DFT results

hexagonal TaTiN2 [P-6, No. 174]; PBE; density of states within about 0.4 eV of the Fermi level: 0.360 states/eV per atom
orthorhombic WAl [Cmmm, No. 65]; r2SCAN; lowest optical phonon at the zone centre (negative if imaginary): 62.96 cm⁻¹
monoclinic VP2O7 [P2_1, No. 4]; PBE; magnetic moment: 0.10 μB per atom
rhombohedral ZnSiO3 [R32, No. 155], +2.4% uniaxial strain along [0001]; PBE (remark: doubtful); hole mass (harmonic mean over directions): 1.335 m_e